Calculated properties

crystal & symmetry & method & remark & mixing enthalpy with respect to P6/mmm LaZn$_5$ and P6/mmm LaPt$_5$ [meV per atom] \\
\hline
LaZnPt$_4$ & Cmmm & DFT (PBE) & doubtful: it includes the strain energy of another functional's geometry & -168.6 \\